First-principles data

3C-SiC (F4̄3m, No. 216), substitutional magnesium impurity at the silicon site, q = -2, n_def = 1 × 10²⁰ cm⁻³, no scattering by free carriers | PBEsol (partly with r2SCAN force constants) + T-matrix and Boltzmann transport (remark: the same calculation in r2SCAN missed its lab check on dopants that give free carriers) | mean phonon-defect scattering rate τ⁻¹ at 2 THz from the mass perturbation V_M alone: 0.0014 ns⁻¹ | mean phonon-defect scattering rate τ⁻¹ at 3 THz from the mass perturbation V_M alone: 0.0075 ns⁻¹ | mean phonon-defect scattering rate τ⁻¹ at 4 THz from the mass perturbation V_M alone: 0.026 ns⁻¹ | mean phonon-defect scattering rate τ⁻¹ at 6 THz from the mass perturbation V_M alone: 0.18 ns⁻¹ | mean phonon-defect scattering rate τ⁻¹ at 8 THz from the mass perturbation V_M alone: 1.0 ns⁻¹ | mean phonon-defect scattering rate τ⁻¹ at 12 THz from the mass perturbation V_M alone: 4.1 ns⁻¹